HfCl3 (R-3) by rev-vdW-DF2 -> formation energy -1.81 eV/atom; vs lab value: HfCl3 (phase not stated): formation enthalpy = -778 kJ/mol
MgEu2CdP3 (C2/m) by PBE+U -> formation energy -0.86 eV/atom
SrSm (R-3m) by PBE -> formation energy 0.08 eV/atom
SrSnTi2O6 (P4/mmm, tetragonal) by vdW-DF-C09 -> formation energy -3.08 eV/atom